Simulation summary

Q: What does DFT (PBEsol) give for a neutral C vacancy defect (next to 5 Ti and 1 W) in Ti7WC4 (space group R3m) (24 atoms per supercell)?
A: The average DOS within approximately ±0.4 eV of the Fermi level is 0.710 states/eV per atom.